DFT results

Compound; Space group; Case; Theory; Remark; Result
klockmannite CuSe; P63/mmc; +1.5% biaxial strain in the (0001) plane, other dimensions held; DFT (r2SCAN); -; "mean NN distance 2.390 Å; smallest first-neighbour distance of selenium 2.336 Å; longest center-to-vertex distance in the Se coordination polyhedron 2.483 Å"
trigonal In3Te2S; P-3m1; (0001) biaxial strain, ε_∥ = +1.5%, ε_⊥ = 0; DFT (r2SCAN); -; "mean NN distance 2.992 Å; smallest first-neighbour distance of sulfur 2.916 Å; longest center-to-vertex distance in the S coordination polyhedron 2.916 Å"
WMoO6; Amm2; +1.2% shear strain between [100] and [010]; DFT-PBEsol; doubtful; "mean NN distance 1.796 Å; smallest first-neighbour distance of tungsten 1.793 Å; longest center-to-vertex distance in the W coordination polyhedron 2.101 Å"
orthorhombic CuInSe2; Pmn2_1; (010) biaxial strain, ε_∥ = +2%, ε_⊥ = 0; DFT-PBE; -; "mean NN distance 2.523 Å; smallest first-neighbour distance of selenium 2.463 Å; longest center-to-vertex distance in the Se coordination polyhedron 2.740 Å"
cubic Cs2TlBiCl6; Fm-3m; with the lattice vectors of Cs2TlBiBr6; DFT-PBE; -; "mean NN distance 3.122 Å; average distance from the Cl site to its 2 nearest neighbors 3.024 Å"
monoclinic SbFeO2F2; C2/c; (100) biaxial strain, ε_∥ = +2%, ε_⊥ = 0; DFT (r2SCAN); -; "mean NN distance 1.973 Å; smallest first-neighbour distance of fluorine 1.992 Å; longest center-to-vertex distance in the F coordination polyhedron 2.005 Å"
orthorhombic GaAlAsBi; I2_12_12_1; (001) biaxial strain, ε_∥ = +2%, ε_⊥ = 0; DFT (r2SCAN); -; "mean NN distance 2.575 Å; smallest first-neighbour distance of aluminum 2.508 Å; longest center-to-vertex distance in the Al coordination polyhedron 2.765 Å"
Ge2SSe3; -; sheet; DFT-PBE; -; "mean NN distance 2.503 Å; thickness d from the bottommost to the topmost atom 3.158 Å; length of lattice vector a 3.579 Å; length of lattice vector b 12.41 Å; average distance from the Ge site to its 6 nearest neighbors 2.548 Å"
clinoenstatite-type MgGeO3; -; -; DFT-PBEsol; doubtful; mean NN distance 1.805 Å
monoclinic CoAuSb4; C2/m; with the lattice vectors of CoAuBi4; rev-vdW-DF2; -; "mean NN distance 2.809 Å; average distance from the Sb site to its 8 nearest neighbors 3.070 Å"
cubic Ba2BiTaO6; Fm-3m; +3% uniaxial strain along [111], other dimensions held; DFT-PBEsol; -; "mean NN distance 2.224 Å; smallest first-neighbour distance of oxygen 1.994 Å; longest center-to-vertex distance in the O coordination polyhedron 1.994 Å"
monoclinic SnGe3S2Se2; Pm; (001) biaxial strain, ε_∥ = +2.4%, ε_⊥ = 0; rVV10; -; "mean NN distance 2.545 Å; smallest first-neighbour distance of tin 2.708 Å; longest center-to-vertex distance in the Sn coordination polyhedron 2.843 Å"
monoclinic PbGeSiN4; Pm; with the lattice vectors of SnGeSiN4; DFT-PBE; -; "mean NN distance 1.829 Å; average distance from the Pb site to its 4 nearest neighbors 2.124 Å"
tetragonal InAlSb2; P-4m2; under +3% shear between [001] and [110]; DFT (LDA); -; "mean NN distance 2.687 Å; smallest first-neighbour distance of indium 2.772 Å; longest center-to-vertex distance in the In coordination polyhedron 2.789 Å"
monoclinic ZrGeO4; P2/c; with the lattice vectors of ZrSiO4; DFT-PBE; -; "mean NN distance 1.868 Å; average distance from the Ge site to its 6 nearest neighbors 1.888 Å"
cubic MnPtNi6; Fm-3m; uniaxial ε_[001] = +1.5%, ε_⊥ = 0; DFT-PBEsol; -; "mean NN distance 2.519 Å; smallest first-neighbour distance of nickel 2.519 Å; longest center-to-vertex distance in the Ni coordination polyhedron 2.538 Å"
monoclinic Mg2GaAl3O8; Cm; uniaxial ε_[010] = +1.5%, ε_⊥ = 0; DFT-PBEsol; -; "mean NN distance 1.912 Å; smallest first-neighbour distance of aluminum 1.770 Å; longest center-to-vertex distance in the Al coordination polyhedron 2.047 Å"
monoclinic Pd3HgCd3Sn; Pm; (100) biaxial strain, ε_∥ = +2%, ε_⊥ = 0; DFT-PBE; -; "mean NN distance 2.823 Å; smallest first-neighbour distance of palladium 2.811 Å; longest center-to-vertex distance in the Pd coordination polyhedron 3.477 Å"
rhombohedral LiFe2CuO6; R32; with the lattice vectors of LiOs2CuO6; DFT-PBE; -; "mean NN distance 1.939 Å; average distance from the Fe site to its 6 nearest neighbors 1.957 Å"
cubic Li3In; Fm-3m; with the lattice vectors of Li3Cd; DFT-PBEsol; -; "mean NN distance 2.842 Å; average distance from the In site to its 8 nearest neighbors 2.842 Å"
Ce2SrPbO6; R3; -3% biaxial strain in the (11-20) plane, other dimensions held; DFT-PBEsol; -; "mean NN distance 2.242 Å; smallest first-neighbour distance of cerium 2.172 Å; longest center-to-vertex distance in the Ce coordination polyhedron 2.253 Å"
cubic MgTlH3; Pm-3m; (110) biaxial strain, ε_∥ = +3%, ε_⊥ = 0; DFT-PBE; -; "mean NN distance 2.217 Å; smallest first-neighbour distance of thallium 2.856 Å; longest center-to-vertex distance in the Tl coordination polyhedron 2.942 Å"
monoclinic CrTiCN; Cm; (001) biaxial strain, ε_∥ = +1.5%, ε_⊥ = 0; DFT-PBEsol; -; "mean NN distance 2.073 Å; smallest first-neighbour distance of nitrogen 2.103 Å; longest center-to-vertex distance in the N coordination polyhedron 2.125 Å"
cubic BaZrO3; -; (110) biaxial strain, ε_∥ = +2.4%, ε_⊥ = 0; DFT-PBE; -; "mean NN distance 2.316 Å; smallest first-neighbour distance of barium 2.992 Å; longest center-to-vertex distance in the Ba coordination polyhedron 3.064 Å"